First-principles data

r2SCAN+rVV10 run on Ru(0001), with a quarter layer of O in hcp hollows (2×2), surface Ru atom (bonded to O and 9 Ru, and to Zr of the adsorbate; 1.2 Å below the adsorbate-free surface's top heavy atom) beside intact adsorbed Zr(NMe2)4, coverage 0.99 per nm² finished: d_Ru-O = 2.07 angstrom, lower end of the Ru–Ru bond-length range = 2.52 angstrom, longest Ru–Ru bond length = 2.81 angstrom, surface–adsorbate Ru–Zr bond length = 2.83 angstrom